rVV10 predicts that a neutral Te-on-Ge antisite (Te_{Ge}) (site 1 of 2) in GeBiSbTe4 [C2/m] (42-atom supercell, elemental reference states) has a defect formation enthalpy ΔHf of 0.97 eV.